Computed values

compound	symmetry	case	theory	migration barrier for O by vacancies in a neutral cell along the easiest path [eV]
GdInO3	P63cm, #185	ion: O, by: vacancy, charge: 0, directions: 1	r²SCAN (on a learned potential's structures, which DFT didn't relax again where its forces were small, with any size correction from that potential's own relaxations)	1.94